{"formula": "amorphous-phase InGaZnO₄", "case": "Ga atom (bonded to 4 O; 3.95 Å from the defect) at an O vacancy holding one H (charge +1; as H on metal; the missing O was bonded to 1 Ga and 2 Zn; nearest metals Zn at 1.9 Å, Zn at 2.1 Å, Ga at 2.1 Å, Zn at 2.8 Å and In at 3.3 Å)", "xc": "DFT-r2SCAN", "remark": "not checked against measurements; a learned potential made the glass; includes a lasting rearrangement of the glass; without the cell's charged background, about 0.2 eV higher per unit of positive charge; with the core hole its sign may differ", "Ga 1s binding energy shift without final-state effects, relative to the Ga average in the defect-free film [eV]": -0.15, "change in the atom's initial-state Ga 1s binding energy on introducing the defect [eV]": -0.38}